Calculated properties

crystal; space group; method; G-modulus [GPa]; Young's modulus [GPa]
Mo4CP2; Pbam; DFT-r2SCAN; 97; 258
monoclinic Ni₂WB₂; C2/m; DFT-PBEsol; 138.6; 359
tetragonal MnNdGe; P4/nmm; DFT-r2SCAN; 54; 131
monoclinic Fe₂NiLi₂O₅; C2/m; r²SCAN+U; 89; 222
double perovskite FeCa₂SbO₆; -; r²SCAN+U; 90; 231
trigonal Co₉MnZr₂Lu₄Si₂; P3̄m1; DFT-r2SCAN; 68; 174
SrMgH4; Cmc21; DFT-r2SCAN; 29; 70
monoclinic Nb₂CuTe₄; Pm; DFT-r2SCAN; 32; 82
hexagonal AlNiLa₃Se₇; P6₃; DFT-r2SCAN; 24; 62
triclinic VRuF₆; P1̄; r²SCAN+U; 34; 80
monoclinic CrGaFe₂O₆; Cm; r²SCAN+U; 69; 183
tetragonal Th₄NiN₄; P4/nmm; DFT-r2SCAN; 77; 201
monoclinic Cr₄SeS₅; C2; r²SCAN+rVV10; 57; 141
tetragonal Ru₃VSi₂; P4/nmm; DFT-r2SCAN; 129; 335
rhombohedral Sr₃Ge₁₀; R3̄m; r²SCAN+rVV10; 40; 98
tetragonal FeMnCuO₄; P4₁22; DFT-r2SCAN; 59; 156
triclinic SnCa₂S₄; P1̄; r²SCAN+rVV10; 25; 65
tetragonal CrV₃Zr₄As₄; P4/mmm; DFT-r2SCAN; 73; 186
perovskite CrYO₃; -; r²SCAN+U; 106; 272
Mn4Ge; I4/m; DFT-r2SCAN; 50; 126
Rh6SbTe15; R3; DFT-r2SCAN; 48; 116
orthorhombic Pd₅CoGe₃; Pmm2; DFT-r2SCAN; 39; 108
rhombohedral Fe₃Ni₃O₈; R3̄m; DFT-r2SCAN; 60; 165
triclinic B₄O₅S; P1; r²SCAN+rVV10; 21; 48
tetragonal Zn₂Hf₃; I4/mmm; DFT-r2SCAN; 55; 143
monoclinic CdCuO₂; C2/m; r²SCAN+U; 45; 120
rhombohedral RuBaF₆; R3̄; DFT-r2SCAN; 23; 58
orthorhombic ZrBaSe₂S; Pnma; r²SCAN+rVV10; 31; 78
tetragonal Cu₂Pd₅V; P4/mmm; DFT-r2SCAN; 67; 180
orthorhombic Pd₃La₃Ge; Imm2; DFT-r2SCAN; 18; 50
orthorhombic Mn₂BeF₆; Ccce; r²SCAN+U; 32; 86
monoclinic Ti₇Ga₂O₆; C2/m; DFT-r2SCAN; 103; 259